Task: estimate the HSE06 result for Pca2₁ Hf$_{0.75}$Zr$_{0.25}$O$_{2}$ with 3.12% Ti on the cation sites (stress-free, one quasi-random Hf23Zr8TiO64 cell) (remark: not checked against measurements).
Answer: B$_{H}$ 198 GPa and Hill average of the shear modulus, μ$_{H}$ 112 GPa

Task: estimate the r²SCAN+rVV10 result for tetragonal (P42/nmc) HfO2 with Y on 6.25% of the cation sites and P on 6.25% of the cation sites (stress-free, one quasi-random Hf28Y2P2O64 cell) (remark: not checked against measurements; the tetragonal cell is distorted, and is tetragonal only on average).
Answer: B$_{H}$ 212 GPa and Hill average of the shear modulus, μ$_{H}$ 59 GPa